Calculations on the (11-20) surface of Pb3Sn2Se4Te [R3m] (4.3 Å film) with LDA yield a VBM depth below vacuum of 4.91 eV.
Calculations on a neutral H interstitial (H(i)) in tetragonal IrNaK2Cl6 [#87] (supercell of 30 atoms) with r2SCAN yield a net spin magnetic moment per cell of 1 μB.
With HISS, we obtain for a monoclinic GaZnAgS3(010) slab [#8] (5.7 Å thin film) a calculated min. direct gap of 3.350 eV.
Calculations on a tetragonal Al4PdY5(110) slab [#123] (5.0 Å thin film) with r2SCAN yield a mean distance to the closest neighbouring atom of 2.986 Å, a film thickness measured between the outermost atomic centers of 3.524 Å and a shortest nearest-neighbor distance of 2.771 Å.